Calculated properties

An In atom (with a share of the trapped electrons; neighbours O at 2.13, 2.18, 2.26 and 2.29 Å; nearest metal In at 3.02 Å; 2.2 Å from the defect) at an O vacancy holding one H (charge -1; as H on metal; the missing O was bonded to 3 In and 1 Zn; nearest metals In at 2.2 Å, In at 2.2 Å, Zn at 2.3 Å, In at 2.3 Å and In at 3.1 Å) in amorphous indium-zinc oxide (1:2 In:Zn) was studied in LAK on r²SCAN geometries (remark: such values missed their lab check, which had only other elements; a learned potential made the glass; it may ionize in a larger cell; metals trap two of the electrons, and in HSE06 such forms are almost never as stable as charge +1), where its ¹¹⁵In NQCC (C_Q) equals -156 MHz and its electric field gradient asymmetry parameter equals 0.69.

Within RPBE on rescaled r²SCAN geometries, an unsupported nanowire of diameter 0.76 nm with its axis along [2-1-10], made of Pt2Al3 (space group P-3m1, trigonal) (12 atoms per repeat, as Al7Pt5) (remark: this method missed its lab check on elements' work functions) is found to have a Φ of 4.27 eV.